{"formula": "Pt4ScSr2Ge3", "sg": "P-4m2", "xc": "r2SCAN", "maximum ρλ over the transport axes [×10⁻¹⁶ Ω m²]": 36.3}
{"formula": "Sn2LaBa", "sg": "Cmcm", "xc": "r2SCAN", "maximum ρλ over the transport axes [×10⁻¹⁶ Ω m²]": 75.2}
{"formula": "Pd12GaSb3", "sg": "P4/mmm", "xc": "r2SCAN", "maximum ρλ over the transport axes [×10⁻¹⁶ Ω m²]": 30.1}
{"formula": "Ca2YIrO6", "sg": "P21/c", "xc": "r2SCAN", "maximum ρλ over the transport axes [×10⁻¹⁶ Ω m²]": 75.8, "spin polarization of the current [%]": -100}
{"formula": "AlCu4Zr", "sg": "P6/mmm", "xc": "r2SCAN", "maximum ρλ over the transport axes [×10⁻¹⁶ Ω m²]": 11.8}
{"formula": "Sc6CuAs2", "sg": "P-62m", "xc": "r2SCAN", "maximum ρλ over the transport axes [×10⁻¹⁶ Ω m²]": 52.9, "spin polarization of the current [%]": 43}
{"formula": "Ni4YAs", "sg": "Cmmm", "xc": "r2SCAN", "maximum ρλ over the transport axes [×10⁻¹⁶ Ω m²]": 13.1}
{"formula": "Pd2Mg2Sc3", "sg": "C2/m", "xc": "r2SCAN", "maximum ρλ over the transport axes [×10⁻¹⁶ Ω m²]": 24.7}
{"formula": "CaAgIn3", "sg": "I4mm", "xc": "r2SCAN", "maximum ρλ over the transport axes [×10⁻¹⁶ Ω m²]": 39.8}
{"formula": "PtRh4La2Ge3", "sg": "P-4m2", "xc": "r2SCAN", "maximum ρλ over the transport axes [×10⁻¹⁶ Ω m²]": 54.0}
{"formula": "TaCrIr2", "sg": "I4/mmm", "xc": "r2SCAN", "maximum ρλ over the transport axes [×10⁻¹⁶ Ω m²]": 16.9}
{"formula": "Ni15MnGe4", "sg": "P4/mmm", "xc": "r2SCAN", "maximum ρλ over the transport axes [×10⁻¹⁶ Ω m²]": 43.4, "spin polarization of the current [%]": 42}
{"formula": "Mg4BaGe2", "sg": "P4_2/mnm", "xc": "r2SCAN", "maximum ρλ over the transport axes [×10⁻¹⁶ Ω m²]": 31.7}
{"formula": "Au9Ag2La3", "sg": "Immm", "xc": "r2SCAN", "maximum ρλ over the transport axes [×10⁻¹⁶ Ω m²]": 31.4}
{"formula": "IrCaSrSi", "sg": "R3m", "xc": "r2SCAN+rVV10", "maximum ρλ over the transport axes [×10⁻¹⁶ Ω m²]": 38.6}
{"formula": "Ru2CaGeN", "sg": "Cmcm", "xc": "r2SCAN", "maximum ρλ over the transport axes [×10⁻¹⁶ Ω m²]": 18.6}